Simulation summary

triclinic Na₂UW₂O₁₀ (#2)
functional: r2SCAN
G: 34.5 GPa
Young's modulus E: 87.0 GPa
Poisson ratio: 0.26
ρ: 6.60 g/cm3
B: 45.9 GPa
elastic anisotropy index Aᵁ: 1.9

Sr3Al2HfO9 (P-3m1)
functional: r2SCAN
imaginary dielectric function ε2 (interband only) at 3 eV: 0.34
imaginary dielectric function ε2 (interband only) at 5 eV: 0.01

Sr2Pt4Sn3Sb (P-4m2), 119Sn Mössbauer spectrum
functional: r2SCAN
mean isomer shift δ with respect to CaSnO₃ or SnO₂: 1.74 mm/s

orthorhombic RbScP₂S₆ (#43)
functional: r2SCAN + spin-orbit coupling
valence-band spin splitting: 5 meV
spin-splitting energy ΔE (CB): 3 meV

orthorhombic Ca₃Cu₄Ge₄ (#71)
functional: r2SCAN
bulk modulus: 75 GPa

Y4PdPSe2 (P2/m)
functional: r2SCAN
imaginary dielectric function ε2 (interband only) at 0.5 eV: 46
imaginary dielectric function ε2 (interband only) at 0.75 eV: 32
imaginary dielectric function ε2 (interband only) at 1 eV: 16
imaginary dielectric function ε2 (interband only) at 1.25 eV: 9.2
imaginary dielectric function ε2 (interband only) at 1.5 eV: 6.4
imaginary dielectric function ε2 (interband only) at 2 eV: 3.3

Pd7SnAs2 (I4/mmm)
functional: r2SCAN
imaginary dielectric function ε2 (interband only) at 3 eV: 9.5
imaginary dielectric function ε2 (interband only) at 5 eV: 6.1

orthorhombic Sc₃Hf₃FeTe₂ (#38)
functional: r2SCAN
magnetization: 0.081 T
P(EF): -6 %

orthorhombic CaLaIr (#62)
functional: r2SCAN
mean ε2 over 800–2500 nm (interband only, no Drude term): 30

trigonal CaMg₂Sb₂ (#164)
functional: HSE06
calculated band-gap energy: 1.32 eV

NiRuIrPt (P4mm)
functional: r2SCAN
magnetization: 0.14 T
P(EF): -30 %

monoclinic Sr₃Ge₂As₄ (#15)
functional: r2SCAN+rVV10
mean Bader charge on strontium atoms: 1.45 e
mean Bader charge on germanium atoms: 0.38 e
mean Bader charge on arsenic atoms: -1.27 e

trigonal Tl₂GeAs₂S₆ (#147)
functional: r2SCAN+rVV10
size of the S NMR quadrupolar coupling CQ: 25.3 MHz
highest nuclear quadrupole resonance frequency of sulfur: 14.2 MHz

elpasolite Rb₂NaAlF₆
functional: HSE06
calculated minimum direct band gap: 9.46 eV
calculated electronic band gap Eg with SOC included: 9.45 eV

cubic MgIr₂Al (#225)
functional: r2SCAN
atomic volume: 13.9 Å³/atom

La4NiAg3 (P4/mmm)
functional: r2SCAN
per-atom electron population of the occupied La(5d) states: 2.3
lanthanum 5d band centre (filled states only, Fermi level at zero): -1.78 eV
per-atom electron population of the occupied La(4f) states: 0.2
lanthanum 4f band centre (filled states only, Fermi level at zero): -1.43 eV
per-atom electron population of the occupied Ni(3d) states: 8.8
nickel 3d band centre (filled states only, Fermi level at zero): -1.69 eV